When InO₃Sc (space group No. 8) is calculated with r²SCAN, the average distance from the In site to its first coordination shell is 2.158 Å.

We ran PBE+D3(BJ) on Bi₂In₂Se₃Te₃ (space group No. 8) and found that its average distance from the In site to its first coordination shell is 2.804 Å.

We ran GGA-PBEsol on AlIn₃O₆ (space group No. 8) and found that its average distance from the In site to its first coordination shell is 2.121 Å.

We ran r²SCAN on B₃In₂N₃P₂ (space group No. 8) and found that its average distance from the In site to its first coordination shell is 2.153 Å.

We ran rev-vdW-DF2 on InBN2 (space group P3m1) (remark: doubtful: the result may have an error that comes from the set-up or the analysis) and found that its average distance from the In site to its first coordination shell is 2.250 Å.

When In4GeO8 (space group C2/m) is calculated with r²SCAN, the average distance from the In site to its first coordination shell is 2.129 Å.

When In6ClBr5 (space group C2/m) is calculated with r²SCAN, the average distance from the In site to its first coordination shell is 3.597 Å.

When In3AlB2N6 (space group Cm) is calculated with rev-vdW-DF2, the average distance from the In site to its first coordination shell is 2.133 Å.

We ran GGA-PBEsol on GaInO3 (space group Cm) (remark: doubtful: the result may have an error that comes from the set-up or the analysis) and found that its average distance from the In site to its first coordination shell is 2.137 Å.

We ran GGA-PBEsol on In₂O₃ (space group No. 12) and found that its average distance from the In site to its first coordination shell is 2.163 Å.

We ran GGA-PBEsol on AsIn₄NP₂ (space group No. 38) (under 8 GPa pressure) (remark: doubtful: the result may have an error that comes from the set-up or the analysis) and found that its average distance from the In site to its first coordination shell is 2.326 Å.

When AlFeIn₂O₆ (space group No. 12) is calculated with GGA-PBEsol, the average distance from the In site to its first coordination shell is 2.273 Å.